Task: estimate the HSE06 on r2SCAN+rVV10 geometries result for a superlattice of alternating (001) layers of perovskite BaTiO3 and BaSnO3 (3 and 1 cation planes in turn, stress-free) (remark: not checked against measurements).
Answer: excess energy over a mechanical mixture of 0.75 perovskite BaTiO3 and 0.25 perovskite BaSnO3 5.9 meV per formula unit